First-principles data

Compound; Space group; Method; Result
LuMgPd2; P4/mmm; r2SCAN; "width of the energy window where the principal components of Re ε differ in sign 0.00 eV; chroma 10; CIE 1976 lightness (L*) 80; redness (a*) 0.00; colour coordinate b* 10; minimum plasma energy over polarizations 6.12 eV"
PbTaS2; P63/mmc; r2SCAN; "width of the energy window where the principal components of Re ε differ in sign 0.37 eV; chroma 1; CIE 1976 lightness (L*) 68; redness (a*) 0.00; colour coordinate b* 1; minimum plasma energy over polarizations 2.84 eV"
YAgSn; P63mc; r2SCAN; "width of the energy window where the principal components of Re ε differ in sign 0.00 eV; chroma 8; CIE 1976 lightness (L*) 79; redness (a*) 0.00; colour coordinate b* 8; minimum plasma energy over polarizations 1.25 eV"
V5S4; I4/m; r2SCAN; "width of the energy window where the principal components of Re ε differ in sign 0.00 eV; chroma 3; CIE 1976 lightness (L*) 79; redness (a*) -3; colour coordinate b* -1; minimum plasma energy over polarizations 2.40 eV"
L12 YAl3; Pm-3m; r2SCAN; "width of the energy window where the principal components of Re ε differ in sign 0.00 eV; chroma 4; CIE 1976 lightness (L*) 83; redness (a*) -2; colour coordinate b* -4; minimum plasma energy over polarizations 5.95 eV"
Ta2VSiC; Cmcm; r2SCAN; "width of the energy window where the principal components of Re ε differ in sign 0.00 eV; chroma 4; CIE 1976 lightness (L*) 77; redness (a*) -1; colour coordinate b* 3; minimum plasma energy over polarizations 3.04 eV"
LiCu3S8; P-4; r2SCAN; "width of the energy window where the principal components of Re ε differ in sign 0.00 eV; chroma 24; CIE 1976 lightness (L*) 57; redness (a*) 11; colour coordinate b* 21; integrated solar absorptance A_sol of an optically flat surface 68 %"
TiRhAs; Pnma; r2SCAN; "width of the energy window where the principal components of Re ε differ in sign 0.00 eV; chroma 1; CIE 1976 lightness (L*) 78; redness (a*) 1; colour coordinate b* 1; integrated solar absorptance A_sol of an optically flat surface 44 %"
trigonal IrTe2; -; r²SCAN+rVV10; "width of the energy window where the principal components of Re ε differ in sign 0.00 eV; chroma 6; CIE 1976 lightness (L*) 72; redness (a*) 1; colour coordinate b* -6; minimum plasma energy over polarizations 3.98 eV"
Ni2GaAl2Si; P-4m2; r2SCAN; "width of the energy window where the principal components of Re ε differ in sign 0.00 eV; chroma 22; CIE 1976 lightness (L*) 67; redness (a*) 22; colour coordinate b* 1; minimum plasma energy over polarizations 6.49 eV"
MoNiP; P-62m; r2SCAN; "width of the energy window where the principal components of Re ε differ in sign 0.00 eV; chroma 1; CIE 1976 lightness (L*) 76; redness (a*) 0.00; colour coordinate b* 1; minimum plasma energy over polarizations 2.61 eV"
half-Heusler MgCuSb; F-43m; r2SCAN; "width of the energy window where the principal components of Re ε differ in sign 0.00 eV; chroma 5; CIE 1976 lightness (L*) 74; redness (a*) -1; colour coordinate b* -5; minimum plasma energy over polarizations 2.20 eV"
CsAu2Zn; R-3m; r2SCAN; "width of the energy window where the principal components of Re ε differ in sign 0.94 eV; chroma 5; CIE 1976 lightness (L*) 83; redness (a*) 0.00; colour coordinate b* 5; minimum plasma energy over polarizations 1.45 eV"
Y4PdAg3; Im-3m; r2SCAN; "width of the energy window where the principal components of Re ε differ in sign 0.00 eV; chroma 12; CIE 1976 lightness (L*) 72; redness (a*) -2; colour coordinate b* 12; minimum plasma energy over polarizations 5.08 eV"
Sc2Ir6P; Fm-3m; r2SCAN; "width of the energy window where the principal components of Re ε differ in sign 0.00 eV; chroma 6; CIE 1976 lightness (L*) 82; redness (a*) -3; colour coordinate b* 5; minimum plasma energy over polarizations 3.77 eV"
SrPtBi; Pnma; r²SCAN+rVV10; "width of the energy window where the principal components of Re ε differ in sign 0.00 eV; chroma 2; CIE 1976 lightness (L*) 71; redness (a*) 1; colour coordinate b* -1; minimum plasma energy over polarizations 2.51 eV"
Y2SnTe5Se2; Cmcm; r²SCAN+rVV10; "width of the energy window where the principal components of Re ε differ in sign 0.98 eV; chroma 15; CIE 1976 lightness (L*) 81; redness (a*) 0.00; colour coordinate b* 15; minimum plasma energy over polarizations 0.05 eV"
HfTe3; P21/m; r2SCAN; "width of the energy window where the principal components of Re ε differ in sign 0.46 eV; chroma 9; CIE 1976 lightness (L*) 68; redness (a*) 2; colour coordinate b* 9; minimum plasma energy over polarizations 0.91 eV"
CaAu2; P6/mmm; r²SCAN+rVV10; "width of the energy window where the principal components of Re ε differ in sign 0.49 eV; chroma 15; CIE 1976 lightness (L*) 80; redness (a*) -11; colour coordinate b* 10; minimum plasma energy over polarizations 4.94 eV"
Zr3Cu4Si2; P-62m; r2SCAN; "width of the energy window where the principal components of Re ε differ in sign 0.00 eV; chroma 1; CIE 1976 lightness (L*) 78; redness (a*) -1; colour coordinate b* 0.00; minimum plasma energy over polarizations 2.01 eV"
YCoC; P42/mmc; r2SCAN; "width of the energy window where the principal components of Re ε differ in sign 0.00 eV; chroma 3; CIE 1976 lightness (L*) 74; redness (a*) 2; colour coordinate b* 3; integrated solar absorptance A_sol of an optically flat surface 53 %"
Nb2InC MAX phase; P63/mmc; r²SCAN+rVV10; "width of the energy window where the principal components of Re ε differ in sign 0.00 eV; chroma 5; CIE 1976 lightness (L*) 74; redness (a*) 2; colour coordinate b* -5; minimum plasma energy over polarizations 3.14 eV"
SrCa3Pt; Cmmm; r2SCAN; "width of the energy window where the principal components of Re ε differ in sign 0.00 eV; chroma 18; CIE 1976 lightness (L*) 83; redness (a*) -4; colour coordinate b* 17; minimum plasma energy over polarizations 2.25 eV"
CaIn7Ga; Fmm2; r2SCAN; "width of the energy window where the principal components of Re ε differ in sign 0.00 eV; chroma 1; CIE 1976 lightness (L*) 94; redness (a*) 0.00; colour coordinate b* 1; minimum plasma energy over polarizations 6.60 eV"